Computed values

aluminum nitride, titanium–germanium complex (TiAl–GeAl), Q = +1, S = 1/2, point group ~Cs
functional: DD-PBE0 on HSE06 geometries
total spin population on the Al atoms: 0.04 electrons
total spin population on the Ge atoms: 0.01 electrons
total spin population on the N atoms: 0.08 electrons
total spin population on the Ti atoms: 0.87 electrons

α-aluminum oxide, lanthanum–lanthanum complex (LaAl–LaAl), defect charge -1, electron spin 1/2, point symmetry ~C1
functional: DD-PBE0 on HSE06 geometries
total spin population on the Al atoms: 0.07 electrons
total spin population on the La atoms: 0.56 electrons
total spin population on the O atoms: 0.37 electrons

ordered Hf₀.₅Zr₀.₅O₂ (Pc, monoclinic), nitrogen–aluminum complex (NO–AlZr), polar orthorhombic phase, alternating Hf/Zr (001) layers, charge state +1, S = 1/2, O site coordinated by 1 Hf and 2 Zr (average distance 2.11 Å), approximately C1 symmetry
functional: hybrid DFT (HSE06)
total spin population on the Al atoms: -0.01 electrons
total spin population on the Hf atoms: 0.00 electrons
total spin population on the N atoms: 0.82 electrons
total spin population on the O atoms: 0.18 electrons
total spin population on the Zr atoms: 0.01 electrons